Q: What does derived from HSE06, and from the study of doping limits (r2SCAN+rVV10, against HSE06's band edges) give for rhombohedral aluminum antimonide (Al14Sb17) (No. 160)?
A: The span between the two doping limits is 0.77 eV.

Task: estimate the HSE06 result for orthorhombic sodium orthovanadate (Na3VO4) (No. 31).
Answer: theoretical band gap 5.8 eV

Task: estimate the r2SCAN+rVV10 result for orthorhombic Li2BeGeSe4 (No. 31).
Answer: net moment 0.0 μB per atom

Task: estimate the r2SCAN+U, scaled to measurement result for parascandolaite (potassium magnesium fluoride).
Answer: energy of Mn²⁺'s emission from r2SCAN+U 2.03 eV

Q: What does r²SCAN give for adelite (CaMg(AsO4)(OH))?
A: The shear modulus is 57 GPa and the Young's modulus is 142 GPa.

Q: What does HSE06 give for rhombohedral indium gallium oxide (In3GaO6) (No. 146)?
A: The theoretical least direct gap is 3.13 eV, the theoretical band gap with spin-orbit coupling is 3.06 eV, the density is 7.16 g/cm³ and the energy above competing phases is 53 meV/atom.

Q: What does r²SCAN give for a Va_Ga⁰ center in tetragonal iron gallium aluminum selenide (FeGaAlSe4) (No. 82) (under gallium-rich conditions)?
A: The defect formation energy is 2.7 eV.

Task: estimate the HSE06 result for tetragonal barium hafnium oxide (Ba2HfO4) (No. 139).
Answer: theoretical least direct gap 5.05 eV

Q: What does HSE06 give for tetragonal Cu2InBS4 (No. 82)?
A: The energy of formation is -0.5 eV per atom.

Task: estimate the r2SCAN+rVV10 result for the (100) face of orthorhombic cesium germanium bromide (CsGeBr3) (No. 36) (remark: about 0.9 eV less on a face of like energy).
Answer: semilocal electron affinity 3.74 eV and semilocal ionisation energy 4.83 eV

Task: estimate the r2SCAN+rVV10 result for Na2TiS3 (C2/m).
Answer: energy of formation -1.5 eV per atom

Q: What does r²SCAN give for cubic magnesium titanium oxide (Mg2Ti3O8) (No. 212)?
A: The shear modulus is 54 GPa and the Young's modulus is 141 GPa.

Q: What does r²SCAN give for the (10-13) surface of hP16-WB3 (P63/mmc)?
A: The surface energy is 3.5 J/m².

Task: estimate the PBE0 result for GdAl23Ge6O48 (Pm).
Answer: volume 10 Å³ per atom

Q: What does r2SCANh give for cubic silver tungsten oxide (AgWO3) (No. 221)?
A: The volume is 12 Å³ per atom.

Q: What does r²SCAN give for tetragonal Pa4N5Te3 (No. 129)?
A: The energy of formation is -1.8 eV per atom.

Task: estimate the r²SCAN result for the (30-1) face of monoclinic yttrium bismuth sulfide (Y3BiS6) (No. 11).
Answer: surface energy 0.5 J/m²

Task: estimate the r2SCAN+rVV10 result for hexagonal titanium niobium selenide (TiNb6Se13) (No. 176).
Answer: density 6.29 g/cm³, energy above competing phases 17 meV/atom, cohesive energy 5.10 eV/atom and states at Fermi level 0.31 per eV per atom

Task: estimate the HSE06 result for trigonal platinum thorium nitride (PtTh2N2) (No. 164).
Answer: theoretical least direct gap 1.15 eV and theoretical band gap with spin-orbit coupling 0.91 eV

Q: What does r²SCAN give for Tl3VO4 (I-43m)?
A: The energy of formation is -1.6 eV per atom.

Q: What does r2SCANh give for orthorhombic BiRhHf14Ti8O48 (No. 35)?
A: The net moment is 0.0 μB per atom.

Task: estimate the r²SCAN result for LiTaW3Se2S6 (P63/mmc).
Answer: shear modulus 36 GPa and Young's modulus 88 GPa

Task: estimate the r²SCAN result for interstitial He in Ni3PdSi4 (P21/m).
Answer: change of the cell's net moment with one He atom added 0.00 μB

Task: estimate the HSE06 result for orthorhombic nitronium hexafluoroantimonate ((NO2)SbF6) (No. 65).
Answer: theoretical least direct gap 6.12 eV

Task: estimate the r²SCAN result for monoclinic iridium zinc boride (Ir28Zn28B) (No. 12).
Answer: net moment 0.0 μB per atom

Task: estimate the r2SCAN+rVV10 result for ThOs2P2 (Pnma) (elements: metals) (remark: another defect is cheaper).
Answer: energy of the cheapest swap of two unlike atoms 7.40 eV

Q: What does r²SCAN give for monoclinic sodium calcium cobalt nitride (Na5Ca7Co4N12) (No. 6) (remark: the magnetic order is undecided)?
A: The largest atomic moment is 1.67 μB, the magnetisation is 0.03 T and the lead of parallel spins over the best other order is -22 meV per magnetic atom.

Task: estimate the r²SCAN result for rhombohedral zinc nitride (Zn3N2) (No. 166).
Answer: mean surface energy of the equilibrium shape 0.65 J/m², share of the equilibrium shape on its main form of face 64 %, flatness of the equilibrium shape 1.11, elongation of the equilibrium shape 1, sphericity of the equilibrium shape 0.84 and formation energy of a 5 nm particle 0.049 eV per atom

Task: estimate the r²SCAN result for monoclinic Y12O12(CN2)4TeSe (No. 10).
Answer: volume 15 Å³ per atom

Task: estimate the r²SCAN result for monoclinic trititanium pentoxide (Ti3O5) (No. 12).
Answer: shear modulus 95 GPa and Young's modulus 245 GPa

Q: What does r²SCAN give for the (010) surface of IrTa7Nb7ReO40 (P1)?
A: The surface energy is 0.8 J/m².

Q: What does r²SCAN give for a Va_Mg⁰ center in orthorhombic magnesium beryllium sulfide (MgBeS2) (No. 33) (under magnesium-rich conditions)?
A: The defect formation energy is 6.2 eV.